According to DFT (PBE), NbMoN<sub>2</sub> [I4<sub>1</sub>/amd] has an electronic density of states near the Fermi level (within about 0.2 eV) of 0.597 states/eV per atom.
At the DFT (PBEsol) level, Mo2RhPt [Pmm2] (+1.6% biaxial strain in the (100) plane, other dimensions held) shows an electronic density of states near the Fermi level (within about 0.2 eV) of 0.921 states/eV per atom, a strain energy of 14.12 meV per atom and an average in-plane stress (tensile positive) of 9.585 GPa.